Simulation summary

- BaRuCoO5 (C2/c), neutral Ba vacancy, 32-atom host supercell: GAM (remark: doubtful: the moment doesn't fit the electron count, so bands are partly filled on this k-mesh) net μ_spin per cell 16.18 μB, highest spin magnetic moment among all atomic sites 2.720 μB
- barium aluminum niobate (Fm-3m), Sn replacing Nb, 1 out of 4: TM (remark: doubtful) net μ_spin per cell 0.001 μB, highest spin magnetic moment among all atomic sites 0.000 μB
- CuBiSeTe, neutral Se on the Cu site in a sheet, 32-atom host supercell: LDA (remark: doubtful: the moment doesn't fit the electron count, so bands are partly filled on this k-mesh) net μ_spin per cell 0.738 μB, highest spin magnetic moment among all atomic sites 0.122 μB
- B4P3Sb (Amm2), neutral Sb interstitial, 64-atom cell: GGA-PBEsol (remark: doubtful: the moment doesn't fit the electron count, so bands are partly filled on this k-mesh) net μ_spin per cell 0.725 μB, highest spin magnetic moment among all atomic sites 0.098 μB